Computed values

formula	symmetry	theory	result	experimental value
HoTmO2(CN2)	P3m1	r²SCAN shifted to the HSE06 gap	long-wavelength refractive index 1.95; high-frequency relative permittivity 3.79; RI at 589 nm 1.98; long-wavelength birefringence 0.332; birefringence at a wavelength of 589 nm 0.362; Abbe number (νd) 39	-
RbEuCr2O8	C2/m	r²SCAN shifted to the HSE06 gap	long-wavelength refractive index 1.81; high-frequency relative permittivity 3.29; RI at 589 nm 1.86; long-wavelength birefringence 0.027; birefringence at a wavelength of 589 nm 0.020; Abbe number (νd) 22	-
orthorhombic Na₂P₃	Fmmm	r²SCAN shifted to the HSE06 gap	long-wavelength refractive index 2.91; high-frequency relative permittivity 8.44; RI at 589 nm 3.14; long-wavelength birefringence 1.052; birefringence at a wavelength of 589 nm 1.345; energy at which direct absorption first reaches 1 per micrometre 1.34 eV	-
triclinic C₈H₁₂Cl₂N₄Zn	P1̄	r²SCAN+rVV10 shifted to the HSE06 gap	long-wavelength refractive index 1.74; high-frequency relative permittivity 3.01; RI at 589 nm 1.77; long-wavelength birefringence 0.243; birefringence at a wavelength of 589 nm 0.280; Abbe number (νd) 26	-
YCdInS4	Imma	r²SCAN shifted to the HSE06 gap	long-wavelength refractive index 2.42; high-frequency relative permittivity 5.87; RI at 589 nm 2.63; long-wavelength birefringence 0.029; birefringence at a wavelength of 589 nm 0.046; energy at which direct absorption first reaches 1 per micrometre 2.26 eV	-
triclinic C₁₅H₁₆F₃NO₄	P1̄	r²SCAN+rVV10 shifted to the HSE06 gap	long-wavelength refractive index 1.71; high-frequency relative permittivity 2.94; RI at 589 nm 1.78; long-wavelength birefringence 0.430; birefringence at a wavelength of 589 nm 0.539; Abbe number (νd) 13	-
C10H12N6O4S2	P-1	r²SCAN+rVV10 shifted to the HSE06 gap	long-wavelength refractive index 1.77; high-frequency relative permittivity 3.13; RI at 589 nm 1.81; long-wavelength birefringence 0.355; birefringence at a wavelength of 589 nm 0.400; Abbe number (νd) 25	-
monoclinic PtLa₂SrO₆	P2₁/c	r²SCAN shifted to the HSE06 gap	long-wavelength refractive index 2.13; high-frequency relative permittivity 4.52; RI at 589 nm 2.18; long-wavelength birefringence 0.049; birefringence at a wavelength of 589 nm 0.052; Abbe number (νd) 30	-
K4OsO5	C2	r²SCAN shifted to the HSE06 gap	long-wavelength refractive index 1.82; high-frequency relative permittivity 3.30; RI at 589 nm 1.89; long-wavelength birefringence 0.144; birefringence at a wavelength of 589 nm 0.215; energy at which direct absorption first reaches 1 per micrometre 2.58 eV	-
monoclinic GaSbI	C2/m	r²SCAN+rVV10 shifted to the HSE06 gap	long-wavelength refractive index 2.88; high-frequency relative permittivity 8.32; RI at 589 nm 3.52; long-wavelength birefringence 0.416; birefringence at a wavelength of 589 nm 1.317; energy at which direct absorption first reaches 1 per micrometre 1.47 eV	-
rhombohedral FeCo₂GeO₆	R3	r²SCAN+U shifted to the HSE06 gap	long-wavelength refractive index 2.27; high-frequency relative permittivity 5.14; RI at 589 nm 2.39; long-wavelength birefringence 0.053; birefringence at a wavelength of 589 nm 0.061; Abbe number (νd) 12	-
cubic Ca₄Li₃KCl₁₂	Im3̄	r²SCAN+rVV10 shifted to the HSE06 gap	long-wavelength refractive index 1.66; high-frequency relative permittivity 2.76; RI at 589 nm 1.68; Abbe number (νd) 46; energy at which direct absorption first reaches 1 per micrometre 6.93 eV; calculated offset of the absorption onset above the band gap 0.14 eV	-
BaPbI4	C2/m	r²SCAN+rVV10 shifted to the HSE06 gap	long-wavelength refractive index 2.14; high-frequency relative permittivity 4.58; RI at 589 nm 2.26; long-wavelength birefringence 0.069; birefringence at a wavelength of 589 nm 0.088; Abbe number (νd) 13	-
monoclinic tantala	P2/m	r²SCAN shifted to the HSE06 gap	long-wavelength refractive index 2.16; high-frequency relative permittivity 4.67; RI at 589 nm 2.22; long-wavelength birefringence 0.249; birefringence at a wavelength of 589 nm 0.281; Abbe number (νd) 27	Ta2O5 (phase not stated): refractive index = 2.28 (at 400 nm), electronic permittivity = 4.84 (from refractive index squared)
monoclinic Au₂B₂SeS₃	C2	r²SCAN shifted to the HSE06 gap	long-wavelength refractive index 2.97; high-frequency relative permittivity 8.83; RI at 589 nm 3.25; long-wavelength birefringence 0.281; birefringence at a wavelength of 589 nm 0.386; energy at which direct absorption first reaches 1 per micrometre 2.77 eV	-
rhombohedral Be₂BiRbF₈	R32	r²SCAN shifted to the HSE06 gap + spin-orbit coupling	long-wavelength refractive index 1.51; high-frequency relative permittivity 2.28; RI at 589 nm 1.52; long-wavelength birefringence 0.016; birefringence at a wavelength of 589 nm 0.016; Abbe number (νd) 46	-
Li4TiSe4	I-42m	r²SCAN shifted to the HSE06 gap	long-wavelength refractive index 2.18; high-frequency relative permittivity 4.74; RI at 589 nm 2.33; long-wavelength birefringence 0.001; birefringence at a wavelength of 589 nm 0.006; Abbe number (νd) 9.1	-
monoclinic ThTl₄Te₄	C2/m	r²SCAN+rVV10 shifted to the HSE06 gap	long-wavelength refractive index 3.26; high-frequency relative permittivity 10.6; RI at 589 nm 4.21; long-wavelength birefringence 0.036; birefringence at a wavelength of 589 nm 0.153; energy at which direct absorption first reaches 1 per micrometre 1.88 eV	-
monoclinic SiS₂O₈	C2/m	r²SCAN+rVV10 shifted to the HSE06 gap	long-wavelength refractive index 1.62; high-frequency relative permittivity 2.61; RI at 589 nm 1.63; long-wavelength birefringence 0.111; birefringence at a wavelength of 589 nm 0.115; Abbe number (νd) 86	-
rhombohedral SnMnTl₂F₆	R3̄	r²SCAN+U shifted to the HSE06 gap	long-wavelength refractive index 1.88; high-frequency relative permittivity 3.55; RI at 589 nm 1.95; long-wavelength birefringence 0.029; birefringence at a wavelength of 589 nm 0.045; Abbe number (νd) 18	-
CaLaCuTeSe2	Cmcm	r²SCAN+rVV10 shifted to the HSE06 gap	long-wavelength refractive index 2.66; high-frequency relative permittivity 7.10; RI at 589 nm 2.99; long-wavelength birefringence 0.064; birefringence at a wavelength of 589 nm 0.041; energy at which direct absorption first reaches 1 per micrometre 2.31 eV	-
monoclinic Sc₂LaRb₃Se₆	C2/m	r²SCAN+rVV10 shifted to the HSE06 gap	long-wavelength refractive index 2.33; high-frequency relative permittivity 5.44; RI at 589 nm 2.52; long-wavelength birefringence 0.136; birefringence at a wavelength of 589 nm 0.201; Abbe number (νd) 8.5	-
trigonal GaSrCsF₆	P312	r²SCAN shifted to the HSE06 gap	long-wavelength refractive index 1.39; high-frequency relative permittivity 1.93; RI at 589 nm 1.39; long-wavelength birefringence 0.012; birefringence at a wavelength of 589 nm 0.013; Abbe number (νd) 93	-
triclinic C₁₅H₁₈N₂O₂	P1	r²SCAN+rVV10 shifted to the HSE06 gap	long-wavelength refractive index 1.77; high-frequency relative permittivity 3.14; RI at 589 nm 1.84; long-wavelength birefringence 0.396; birefringence at a wavelength of 589 nm 0.505; Abbe number (νd) 13	-
monoclinic BaB₂S₄	Cc	r²SCAN shifted to the HSE06 gap	long-wavelength refractive index 2.17; high-frequency relative permittivity 4.71; RI at 589 nm 2.25; long-wavelength birefringence 0.110; birefringence at a wavelength of 589 nm 0.120; Abbe number (νd) 20	-
monoclinic Gd₃OSF₅	Pm	r²SCAN shifted to the HSE06 gap	long-wavelength refractive index 1.88; high-frequency relative permittivity 3.55; RI at 589 nm 1.92; long-wavelength birefringence 0.069; birefringence at a wavelength of 589 nm 0.079; Abbe number (νd) 39	-
monoclinic NpMnNa₂S₄	P2/m	r²SCAN shifted to the HSE06 gap	long-wavelength refractive index 2.34; high-frequency relative permittivity 5.49; RI at 589 nm 2.60; long-wavelength birefringence 0.263; birefringence at a wavelength of 589 nm 0.491; energy at which direct absorption first reaches 1 per micrometre 2.20 eV	-
cubic Cs₂YbFeC₆N₆	Fm3̄m	r²SCAN shifted to the HSE06 gap	long-wavelength refractive index 1.81; high-frequency relative permittivity 3.27; RI at 589 nm 1.94; energy at which direct absorption first reaches 1 per micrometre 2.60 eV; calculated offset of the absorption onset above the band gap 0.03 eV; energy at which direct absorption first reaches 10 per micrometre 2.69 eV	-
monoclinic VNaF₄	P2₁/c	r²SCAN+U shifted to the HSE06 gap	long-wavelength refractive index 1.48; high-frequency relative permittivity 2.18; RI at 589 nm 1.49; long-wavelength birefringence 0.060; birefringence at a wavelength of 589 nm 0.068; Abbe number (νd) 42	-
triclinic Ag₉Ge₂O₁₁N	P1	r²SCAN shifted to the HSE06 gap	long-wavelength refractive index 2.22; high-frequency relative permittivity 4.95; RI at 589 nm 2.40; long-wavelength birefringence 0.123; birefringence at a wavelength of 589 nm 0.195; energy at which direct absorption first reaches 1 per micrometre 1.63 eV	-
C15H20BrNO3	P21	r²SCAN+rVV10 shifted to the HSE06 gap	long-wavelength refractive index 1.68; high-frequency relative permittivity 2.83; RI at 589 nm 1.71; long-wavelength birefringence 0.206; birefringence at a wavelength of 589 nm 0.230; Abbe number (νd) 33	-
orthorhombic MoYB₄	Pbam	r²SCAN shifted to the HSE06 gap	long-wavelength refractive index 5.32; high-frequency relative permittivity 28.3; RI at 589 nm 3.88; long-wavelength birefringence 0.455; birefringence at a wavelength of 589 nm 0.331; energy at which direct absorption first reaches 1 per micrometre 0.67 eV	-